Simulation summary

crystal & space group & system & theory & Li interstitial migration barrier (MLIP) [eV] & MLIP lithium interstitial migration energy for three-dimensional diffusion [eV] \\
\hline
DyLiNa2Cl6 & R3 & ion: Li, by: interstitial & the learned potential PET-OMat (on structures that it relaxed and DFT didn't) & 0.51 & 0.65 \\